BaGe2 (P6/mmm) was studied in r2SCAN, where its spectral width of the hyperbolic region equals 0.00 eV, its CIELAB chroma C*ab equals 7, its color coordinate L* equals 69, its red–green coordinate a* equals -7, its CIELAB b* equals -1 and its minimum plasma energy over polarizations equals 2.91 eV. Within r2SCAN, LiIr (P-6m2) is found to have an intrinsic resistivity at 300 K of 10.0 μΩ cm. Within r²SCAN+rVV10, Tl2MnTcCl6 (C2/m) is found to have a largest site-resolved magnetic moment of 4.36 μ_B, a μ0M of 0.00 T and an energy advantage of parallel spin alignment over the best alternative arrangement of -50 meV per magnetic atom. AgAuS (Cmcm) was studied in HSE06, where its calculated VBM–CBM gap equals 1.21 eV.